Calculated properties

1. Mn₇Zr₆ (#166): PBEsol D(E) averaged from about 0.4 eV below to about 0.4 eV above EF 1.238 states/eV per atom, polycrystalline shear modulus in the Voigt-Reuss-Hill approximation 28.97 GPa, E_VRH 82.33 GPa, C11 218.3 GPa, C12 186.5 GPa, C13 126.1 GPa
2. Cu₅Ni₅Sc₂ (#47), neutral nickel monovacancy (next to 5 Cu and 3 Ni), 24-atom cell: r2SCAN+rVV10 D(E) averaged from about 0.4 eV below to about 0.4 eV above EF 0.673 states/eV per atom
3. Hf₃S₅Se₅Ta₂ (#156), neutral hafnium monovacancy (next to 3 S and 3 Se), 45-atom cell: HSE06+D3(BJ) D(E) averaged from about 0.4 eV below to about 0.4 eV above EF 0.277 states/eV per atom
4. dicobalt silicide (Co₂Si) (#62): HISS D(E) averaged from about 0.4 eV below to about 0.4 eV above EF 0.164 states/eV per atom, degree of spin polarisation around EF 28.11 %, highest spin moment of any atom 1.568 μB
5. Al₃NiPtRh (#99), substitutional iron on the aluminum site (next to 5 Al, 4 Ni and 4 Pt), 1 in 12: PBEsol D(E) averaged from about 0.4 eV below to about 0.4 eV above EF 0.489 states/eV per atom, degree of spin polarisation around EF -23.13 %, net spin magnetic moment per cell 3.335 μB, highest spin moment of any atom 2.857 μB
6. Ti3AlCN (P-3m1), neutral Ti-on-Al antisite, 48-atom cell: LDA D(E) averaged from about 0.4 eV below to about 0.4 eV above EF 0.480 states/eV per atom
7. BCo₂Ni (#5), substitutional nitrogen on the boron site, 1 in 8: r²SCAN D(E) averaged from about 0.4 eV below to about 0.4 eV above EF 0.739 states/eV per atom, degree of spin polarisation around EF -51.70 %, net spin magnetic moment per cell 25.86 μB, highest spin moment of any atom 1.853 μB
8. Ba2AgZn4Ge3 (P-4m2), neutral Ag vacancy, 40-atom cell: r2SCAN+SOC D(E) averaged from about 0.4 eV below to about 0.4 eV above EF 0.279 states/eV per atom
9. HfIr₃Y₂ (#123): vdW-DF-cx D(E) averaged from about 0.4 eV below to about 0.4 eV above EF 0.527 states/eV per atom
10. BiLaSbY (#160), substitutional zirconium on the lanthanum site, 25% Zr: WC D(E) averaged from about 0.4 eV below to about 0.4 eV above EF 0.315 states/eV per atom
11. AlGe₄Hf₂ (#115), substitutional molybdenum on the hafnium site, 1 in 8: PBEsol D(E) averaged from about 0.4 eV below to about 0.4 eV above EF 0.288 states/eV per atom
12. In₃Mg₅Sr₂ (#115), neutral magnesium monovacancy (site 4 of 4), 30-atom cell: LDA D(E) averaged from about 0.4 eV below to about 0.4 eV above EF 0.499 states/eV per atom
13. Au8Ga2Sb (C2/m): r²SCAN (remark: doubtful: the k-mesh, or the interpolation on it, may be too coarse) D(E) averaged from about 0.4 eV below to about 0.4 eV above EF 0.297 states/eV per atom
14. AuNi₄Sc (#216), substitutional zinc on the nickel site, 3.12% Zn: r²SCAN D(E) averaged from about 0.4 eV below to about 0.4 eV above EF 0.966 states/eV per atom
15. N₂Sc₃Sn₂Zr (#156), substitutional molybdenum on the zirconium site, 1 in 4: PBEsol D(E) averaged from about 0.4 eV below to about 0.4 eV above EF 0.397 states/eV per atom
16. Ca5Zn3 (Fmmm): HSEsol+SOC D(E) averaged from about 0.4 eV below to about 0.4 eV above EF 0.672 states/eV per atom
17. Al₂CaSi₂ (#194), substitutional arsenic on the silicon site, 1 in 12: HSE06 D(E) averaged from about 0.4 eV below to about 0.4 eV above EF 0.121 states/eV per atom
18. Ca2PtPd3Ga4 (P-4m2): HSE06 D(E) averaged from about 0.4 eV below to about 0.4 eV above EF 0.385 states/eV per atom
19. C₂Si₃Ta₂Zr₄ (#5): r²SCAN D(E) averaged from about 0.4 eV below to about 0.4 eV above EF 0.384 states/eV per atom, polycrystalline shear modulus in the Voigt-Reuss-Hill approximation 53.55 GPa, E_VRH 141.3 GPa, mixing enthalpy with respect to C2/m Zr₄Ta₂C₅ and C2/m Zr₄Ta₂Si₅ 208.2 meV/atom, VRH Poisson's ratio 0.319, isotropic aggregate VP 5.224 km/s
20. CrGaTa₆ (#200): r²SCAN D(E) averaged from about 0.4 eV below to about 0.4 eV above EF 0.670 states/eV per atom, degree of spin polarisation around EF -18.71 %, polycrystalline shear modulus in the Voigt-Reuss-Hill approximation 96.79 GPa, E_VRH 248.2 GPa, C11 356.7 GPa, C12 106.4 GPa
21. MgRhPdGa (F-43m): OFR2 D(E) averaged from about 0.4 eV below to about 0.4 eV above EF 0.386 states/eV per atom
22. Pd₂Si₂Y (#139), substitutional platinum on the palladium site, 5.56% Pt: HSE06 D(E) averaged from about 0.4 eV below to about 0.4 eV above EF 0.378 states/eV per atom
23. Ca₂GaIn₃Zn₄ (#115), neutral calcium-on-indium antisite defect (5-fold site), 30-atom cell: optPBE-vdW D(E) averaged from about 0.4 eV below to about 0.4 eV above EF 0.368 states/eV per atom
24. InMgSc₂ (#47): HSEsol D(E) averaged from about 0.4 eV below to about 0.4 eV above EF 0.563 states/eV per atom
25. Zr2Nb3Fe (R-3m), Mo substituting for Fe, 1 in 4: r²SCAN D(E) averaged from about 0.4 eV below to about 0.4 eV above EF 0.943 states/eV per atom
26. Mo₃Se₈V (#25), substitutional sulfur on the selenium site (site 2 of 4), 12.5% S: HSE03 D(E) averaged from about 0.4 eV below to about 0.4 eV above EF 0.278 states/eV per atom
27. Rh5Ni2 (I4/mmm), neutral Ni-on-Rh antisite (site 1 of 3), 35-atom cell: optPBE-vdW D(E) averaged from about 0.4 eV below to about 0.4 eV above EF 1.627 states/eV per atom, degree of spin polarisation around EF -5.26 %, net spin magnetic moment per cell 3.074 μB, highest spin moment of any atom 0.269 μB
28. N₃Ta₃V (#42): PBEsol D(E) averaged from about 0.4 eV below to about 0.4 eV above EF 0.495 states/eV per atom, mixing enthalpy with respect to I4/mmm V₄N₃ and I4/mmm Ta₄N₃ 17.35 meV/atom
29. Fe3Ir13 (Amm2): MVS D(E) averaged from about 0.4 eV below to about 0.4 eV above EF 0.818 states/eV per atom, degree of spin polarisation around EF -4.71 %, highest spin moment of any atom 3.282 μB
30. Fe3C-type Pt₃Si, substitutional aluminum on the silicon site, 1 in 8: r2SCAN+rVV10+SOC D(E) averaged from about 0.4 eV below to about 0.4 eV above EF 0.309 states/eV per atom
31. Cr₈Ru (#139): rev-vdW-DF2 D(E) averaged from about 0.4 eV below to about 0.4 eV above EF 1.017 states/eV per atom
32. Al₅CdCoNi₂Pt₃ (#1), far pair: PBEsol (remark: not the ground state) D(E) averaged from about 0.4 eV below to about 0.4 eV above EF 0.453 states/eV per atom, degree of spin polarisation around EF -8.49 %, net spin magnetic moment per cell 1.727 μB, highest spin moment of any atom 0.888 μB